| Formula | Space group | Case | Functional | Density of states within about 0.4 eV of the Fermi level [states/eV per atom] |
|---|---|---|---|---|
| purple plague (AuAl$_{2}$) | Fm$\bar{3}$m | Ni atom occupying an Al lattice site, 1 in 16 | HSEsol | 0.315 |
| Hf$_{7}$Nb$_{12}$Mo$_{2}$W$_{7}$C$_{21}$ | R3 | far pair | HSE12 | 0.174 |